low-density non-crystalline InGaZnO₄ (mass density 4.75 g/cm³), Zn atom (bonded to 4 O at 1.89 to 2.11 Å), undefected host, quenched structure no. 4 | r2SCAN with semicore states (remark: such values missed their lab check; a learned potential made the glass) | ⁶⁷Zn quadrupolar coupling constant C_Q -31.5 MHz
a-SiO₂ with OH coverage of 4.1 nm⁻², W atom (in C8H18N2W; bonded to 2 N, and to 2 O of the surface) of the adsorbed product of the step O-H* + O-W(NtBu)2(NMe2)* → (O)2W(NtBu)2* + HNMe2 (earlier: W(NtBu)2(NMe2)2 binds at O-H and loses NMe2 as HNMe2), surface coverage 0.69 nm⁻² | r2SCAN+rVV10 (remark: one small patch, and a learned potential made the glass; the surface is metastable, as it has a lower form; the product may have lower forms) | W-N bond length (min) 1.74 Å | largest bond length d(W–N) 1.75 Å | shortest W(adsorbate)–O(surface) bond length 1.95 Å | longest adsorbate–surface W–O bond 1.96 Å | vertical position with respect to the top non-H surface atom prior to adsorption 0.0 Å
third transition state in the aqueous oxidation of the Ge-Si bond of Ge(OH)3-SiH3 (a cluster model of SiGe) by HO2⁻, 3 further explicit waters, etchant at 1 mol/L, multistep oxidation; at this point: Si-O forms and H transfer | B3LYP-D4/C-PCM | Ge-Si bond distance (bond to the leaving group) 4.199 Å | imaginary frequency magnitude 581 cm^-1
Ag (space group Fm3̄m, No. 225), unsupported (111) film with a thickness of 0.47 nm, made, 2-atomic-layer-thick film | r2SCAN meta-GGA | density of states at the Fermi level 0.279 states/(eV atom)
isolated slab with 4 metal-atom layers built from bulk ferroelectric Pca21 ZrO₂ in the (101) orientation, polar c axis, bare surfaces | r2SCAN+rVV10 (remark: not checked against measurements; the k-mesh can miss a band edge) | ionisation potential at the positive polar surface 5.32 eV | IP on the negative side of the polarization 6.30 eV | χ (P⁺ surface) 2.02 eV | EA (negative polar face) 2.99 eV | calculated energy band gap (counting any surface states) 3.3 eV
clean GaAs(111)B-2×2, reaction GaCl(g) → GaCl* (adsorption of a growth species), 1.66 nm² cell | r2SCAN+rVV10 (remark: not checked against measurements; a bond of the slab itself opens) | energy of the adsorbed system relative to the separated surface and adsorbate -1.16 eV
AlEt3 adsorbed on Ir(111), with a quarter layer of O in fcc hollows (2×2), coverage 0.98 × 10¹⁴ cm⁻², molecular state | r2SCAN+rVV10 (remark: at best metastable, as a reacted form is lower in r2SCAN+rVV10) | E_def,surf 0.16 eV | energy cost of distorting the adsorbate from its free geometry to its adsorbed geometry 0.69 eV | E_int between the deformed adsorbate and surface -3.24 eV | nonlocal vdW term of the adsorption energy -0.88 eV
SiH(NMe2)3 adsorbed on bare NiSi(010), in the setting Pnma, whose b is the shortest axis, coverage 0.89 × 10¹⁴ cm⁻², molecular state | r2SCAN+rVV10 (remark: the thin slab distorts; the surface is metastable, as it has a lower form; at best metastable, as a reacted form is lower in r2SCAN+rVV10) | shortest bond from adsorbate Si to surface Ni 2.29 Å | shortest bond from adsorbate N to surface Si 1.92 Å | shortest bond from adsorbate H to surface Ni 1.52 Å | maximum change in Si–H bond length upon adsorption 0.251 Å | maximum change in Si–N bond length upon adsorption 0.233 Å | maximum change in C–N bond length upon adsorption 0.039 Å